* Cd4ZnS2Se3 (Imm2, #44): Stillinger-Weber (force field) average volume per atom 25.5 Å3/atom
* Ba3CdO4 (barium cadmium oxide) (Cmmm, #65): r2SCAN+D3(BJ) average volume per atom 19.1 Å3/atom
* Ga3AlSbP3 (Pm): DFT-PBEsol average volume per atom 22.1 Å3/atom
* La-Pt-Al compound LaPt4Al3 (R-3m, #166), biaxial ε∥ = +0.75%, (11-20) plane: DFT-HSE06 average volume per atom 17.8 Å3/atom
* ZrNbGe2Sb2 (P4mm, #99): mBEEF average volume per atom 19.7 Å3/atom
* Zr4CuPdAs6 (zirconium copper palladium arsenide) (I-42m, #121): DFT-HSE06 average volume per atom 18.5 Å3/atom
* BaSnV2O8 (barium tin vanadium oxide) (P-3m1, #164): PBEsol+U average volume per atom 16.2 Å3/atom
* Ba-Rh-Zn compound Ba2Rh2Zn (R-3m, #166): SevenNet-0 (machine-learned potential) (remark: doubtful: it relaxed to a cell whose proportions differ from the given one's by over 8%) average volume per atom 36.3 Å3/atom